Calculations on a surface O atom (bonded to 3 Ti, and to Hf of the adsorbate; level with the adsorbate-free surface's top heavy atom; one of 3 alike) beside the adsorbed product of the step O-H* + HfCl4 → O-HfCl3* + HCl on O-terminated TiN(111) (1 ML of O on the sites of the next N layer, with H on one third of the O atoms) (coverage 1.08 per nm²) with r2SCAN+rVV10 (remark: an idealized termination; the product may have lower forms) yield an O-Ti bond length (min) of 2.04 Å, a largest bonded O–Ti distance of 2.07 Å and an O(surface)-Hf(adsorbate) bond distance of 2.24 Å.